First-principles data

crystal; space group; case; theory; remark; average nearest-neighbour interatomic distance [Å]; distance between the top and bottom atomic planes of the slab [Å]; closest atom–atom distance [Å]
L12 AgPt3(311); -; 5.9 Å thick film; r2SCAN; -; 2.682; 4.893; 2.603
tetragonal Al4Ru5W(110); P4/mmm, #123; 8.4 Å thick film; r2SCAN; -; 2.547; 6.568; 2.477
Cs2HgF6; Fm-3m; (110) surface, 12.8 Å film; r2SCAN; -; 2.300; 12.38; 1.951
CdSn4Se5; I4/mmm; (100) surface, 8.4 Å film; r2SCAN; -; 2.745; 8.626; 2.618
cubic FeMnTi2(110); Fm-3m, #225; 4.1 Å thick film; r2SCAN; doubtful; 2.480; 2.409; 2.441
tetragonal Si7C(100); I-42m, #121; 10.3 Å thick film; r2SCAN; -; 2.106; 8.688; 1.930
rhombohedral SnMnTl2Cl6(11-20); R-3, #148; 11.1 Å thick film; PBEsol; not the ground state; 2.595; 10.18; 2.335
rhombohedral SnInBr3(11-20); R3c, #161; 8.0 Å thick film; PBEsol; -; 2.784; 6.567; 2.635